Computed values

- zincblende InP in F-43m, no. 216, Te_P center, +1 charge state, 1 × 10²⁰ defects per cm³, excluding phonon scattering by free carriers: PBEsol (partly with r²SCAN force constants) + T-matrix and Boltzmann transport (remark: the same calculation in r2SCAN missed its lab check on dopants that give free carriers; the defect's scattering is probably a little low) mean phonon-defect scattering rate from the force-constant change alone (0.5 THz) 0.014 ns⁻¹, mean phonon-defect scattering rate from the force-constant change alone (1 THz) 0.59 ns⁻¹, mean phonon-defect scattering rate from the force-constant change alone (1.5 THz) 20 ns⁻¹, mean phonon-defect scattering rate from the force-constant change alone (2 THz) 25 ns⁻¹, mean phonon-defect scattering rate from the force-constant change alone (3 THz) 1.8 ns⁻¹
- gas-phase dissociative electron attachment e⁻ + InMe2(CH2tBu) → InMe(CH2tBu)⁻ + CH3: B2GP-PLYP-D3(BJ)//ωB97X-D3(BJ) (remark: not checked against measurements) thermochemical threshold energy at 0 K 1.31 eV
- HF2⁻-induced Si-Si cleavage of Si(OSiH3)2(SiH3)-SiH3 in water (a cluster model of the Si side of the Si/native oxide interface), with 3 extra explicit water molecules and 1 M etchant, via an associative route: ωB97M-V/SMD//B3LYP-D4 (remark: this method missed its lab check) Gibbs energy of the product complex relative to the separated reactants (25 °C) -125.5 kJ/mol
- the reaction C2H5* → CH3* + CH2* on Al-terminated θ-CuAl2(001): harmonic transition-state theory on optB88-vdW//rev-vdW-DF2 (remark: the same calculation in rev-vdW-DF2 missed its lab check on barriers) log10 of the forward rate constant in s⁻¹ (200 °C) -4.6, log10 of the forward rate constant in s⁻¹ (300 °C) -1.5, log10 of the forward rate constant in s⁻¹ (400 °C) 0.7, log10 of the backward rate constant in s⁻¹ (300 °C, per site at unit coverages) -6.6
- amorphous WO3 with an OH density of 4.1 nm⁻², as a model of native W oxide, reaction O-H* + MoCl5 → O-MoCl4* + HCl at a full inhibitor layer of bis(dimethylamino)dimethylsilane (bound by SiMe2(NMe2)2 + 2 H* → SiC4H13N* + C2H7N; 2.0 per nm²), less one molecule per cell,, surface cell area 1.46 nm², p = 10 Pa: transition-state theory on r²SCAN+rVV10 (remark: not checked against measurements; a product has no bond to the surface, and might desorb; a structure isn't fully relaxed; a surface atom is drawn up, over an unknown barrier; from a constrained structure, not a true saddle; one patch of a glass that a learned potential made; with estimated vibrations) log10 of the reverse rate constant in s⁻¹ (400 °C) 10.6
- amorphous Ga2O3, O atom (bonded to 2 Ga; to 3 Ga without the defect; 2.88 Å from the defect) at an O vacancy holding one H (charge -1; as H on metal; the missing O was bonded to 3 Ga; nearest metals Ga at 1.6 Å, Ga at 1.9 Å, Ga at 2.4 Å, Ga at 3.2 Å and Ga at 3.5 Å): HSE06 on r²SCAN geometries (remark: such values missed their lab check; a learned potential made the glass; metals trap two of the electrons, and in HSE06 such forms are almost never as stable as charge +1) quadrupole coupling C_Q of ¹⁷O 5.91 MHz
- LiCu2Si in Fm-3m, r2SCAN structure: LAK mean Fermi velocity 11.1 ×10⁵ m/s
- the reaction CH3C(CH2)N* → CH3C(CH)N* + H* on Co/Si-terminated CoSi(100): harmonic transition-state theory on r²SCAN+rVV10//rev-vdW-DF2 (remark: the same calculation in rev-vdW-DF2 missed its lab check on barriers; the energy of spin polarization is rev-vdW-DF2's; the slab's lower magnetic state isn't used) log10 of the forward rate constant in s⁻¹ (200 °C) 7.6, log10 of the forward rate constant in s⁻¹ (300 °C) 8.6, log10 of the forward rate constant in s⁻¹ (400 °C) 9.3
- F_O defect in amorphous InGaZnO4 with a low mass density of 4.75 g cm⁻³, parent site O, CN = 3: Ga 1.80 Å, Zn 1.91 Å, Zn 2.10 Å, Fermi level: CBM, references: ½F2, ½O2: DD-PBE0 (remark: a learned potential made the glass; not checked against measurements; one site in one model) formation energy (charge +1) -0.04 eV, formation energy (charge -1) -0.19 eV
- individual Mo adatom on Rh(111) at +1.5% (tensile) in-plane biaxial strain: RPBE (remark: not checked against measurements) hopping diffusion barrier in the easiest direction 0.433 eV
- reaction TiOI(g) + e⁻ → TiI⁻(g) + O(g): B2GP-PLYP-D3(BJ)//ωB97X-D3(BJ) (remark: not checked against measurements) thermochemical threshold energy at 0 K 5.98 eV
- wurtzite GaN doped with 16.7% Lu on the cation sites, (0001) film, -1% epitaxial strain, one Ga40Lu8N48 SQS supercell, single-domain state: DFT (LDA) (remark: the same calculation in r2SCAN+rVV10 missed its lab check) piezoelectric constant d33,f of a clamped film (along its normal) 3.26 pm/V
- gaseous SnCl4, name: tin tetrachloride: binary-encounter-Bethe (BEB) theory on Hartree-Fock orbitals with an ωB97M-V threshold (remark: not checked against measurements) electron-impact ionization rate coefficient (Maxwellian electrons, kT = 2 eV) 1.8e-16 m³/s, electron-impact ionization rate coefficient (Maxwellian electrons, kT = 3 eV) 2.1e-15 m³/s, electron-impact ionization rate coefficient (Maxwellian electrons, kT = 5 eV) 1.7e-14 m³/s, electron-impact ionization rate coefficient (Maxwellian electrons, kT = 10 eV) 1e-13 m³/s
- Ta2C in P-3m1, no. 164, H_i migration, without tunneling correction, no direction given: r²SCAN + harmonic transition-state theory (remark: not checked against measurements) ratio of deuterium's diffusivity to hydrogen's (100 °C) 0.86, ratio of deuterium's diffusivity to hydrogen's (400 °C) 0.82, ratio of deuterium's diffusivity to hydrogen's (800 °C) 0.77
- interstitial O near the interface of amorphous Al2O3 on amorphous InGaZnO4, 2.3 Å into the amorphous Al2O3 from interface 1, bonded to 1 Al + 1 In + 1 O at charge +1, bonded to 2 Al + 1 In at charge -2, Fermi level at the VBM of amorphous InGaZnO4, against O2 molecules: HISS (remark: one site in one model; not checked against measurements) formation energy (charge +1) -0.48 eV
- zincblende SiGe, B_Si-V_Ge associate, alloy with ordered site occupancy, spin-only moment 0 μ_B at charge state -1, 1 μ_B at charge state -2: DD-r²SCAN (remark: the same atoms are lower as another defect; the spin is unsure; the pair isn't bound at some charges; other motions may carry the capture; the carrier changes its orbital on the way; such barriers missed their lab check, and real ones can be far lower) Marcus capture barrier (hole capture at charge -2) 0.77 eV
- aqueous [Ga(H2PO4)(H2O)5]²⁺, octahedral, singlet, ligand bound by 1 phosphoryl O, protonated at phosphoryl O ×2; ligand, in any protonation state: phosphate: ωB97M-V/SMD//B3LYP-D4 with no outer waters HOMO energy -11.264 eV, LUMO energy (may be a diffuse state) 0.167 eV, continuum solvation energy -1068.1 kJ/mol, dipole moment (about the center of mass) 25.26 D
- W adsorbed on free-standing single-layer 2H-MoS2: hybrid DFT (HSE06) (remark: the same atoms are lower as another defect; the spin is unsure; such sites, shapes and spins missed their lab check) net spin moment (charge +1) 1 μB
- polar orthorhombic (Pca21) HfO2 with Y on 12.5% of the cation sites and compensating vacancies on 3.12% of the O sites, with the dopants filling adjacent cation planes in turn, normal to the polar phase's a axis, stress-free, Hf28Y4O62 cell: hybrid DFT (HSE06) (remark: not checked against measurements) lattice constant a 5.250 Å, lattice constant b 5.088 Å, lattice constant c 5.104 Å
- clean Mo(110), reaction OH* → O* + H* (ligand's decomposition on a metal; following H2O → OH* + H), lateral cell area of 1.12 nm²: transition-state theory on r²SCAN+rVV10 log10 of the rate constant of crossing the barrier in s⁻¹ (100 °C) 5.7, log10 of the rate constant of crossing the barrier in s⁻¹ (200 °C) 7.2, log10 of the rate constant of crossing the barrier in s⁻¹ (300 °C) 8.3, log10 of the rate constant of crossing the barrier in s⁻¹ (400 °C) 9.0
- Li–Pd pair (neutral atoms, isolated), lowest-lying state found, measured from the free-atom dissociation limit: scalar-relativistic PBE0 (remark: not checked against measurements) interaction energy (0.8 Å apart) 62.16 eV, interaction energy (0.9 Å apart) 37.83 eV, interaction energy (1 Å apart) 22.94 eV, interaction energy (1.1 Å apart) 13.88 eV, interaction energy (1.2 Å apart) 8.340 eV, interaction energy (1.3 Å apart) 4.902 eV
- H-covered Si(001)-2×1, strained by +3.0% in its plane, reaction Si2H6(g) + H* → SiH3* + SiH4(g) (exchange with a surface group; the molecule's Si atom gives one of its own H atoms to the leaving group, and takes the surface's) at a surface Si atom, 2.51 nm² cell: r²SCAN+rVV10 lower bound on the transition state's imaginary frequency 63 cm-1
- subsurface H_i in Mo3Si(110) (Si termination), 1.5 H atoms/nm², lowest-energy site 2.15–4.3 Å below the surface: BEEF-vdW on rescaled rev-vdW-DF2 geometries (remark: the same calculation in rev-vdW-DF2 missed its lab check on pure metals) absorption energy (H taken from gaseous ½ H2, negative if exothermic) 1.09 eV, energy relative to H on the surface 1.03 eV
- GaN (P63mc) at a doping level of 1.2×10²¹ cm⁻³ (2.78% substitution of Ga by Zn), neutral dopants on a regular lattice, r2SCAN cell of the dopant-free crystal, SOC off: DFT (r2SCAN) (remark: not checked against measurements) shift of the valence band edge on doping (aligned at the host's cores) 0.146 eV, spectral weight kept by the valence band edge 81 %, share of the valence band edge on Zn 5.9 %, shift of the conduction band edge on doping (aligned at the host's cores) 0.065 eV, spectral weight kept by the conduction band edge 100 %, share of the conduction band edge on Zn 0.7 %